Calculated properties

W2AuPd3 (space group Pmm2) was studied in GGA-PBEsol, where its softest optical mode frequency at q = 0 (negative if unstable) equals 71.78 cm-1.

trigonal Li3YSc2S3Te3 (space group P31m, No. 157) (ε_biax = +1.6% in the (10-10) plane) was studied in HISS, where its volume equals 25.2 A^3/atom.